Calculated properties

We ran r²SCAN on the (101) surface of Zr2Ir in I4/mcm (8.5 Å film) and found that its surface energy γ is 1.85 J/m2.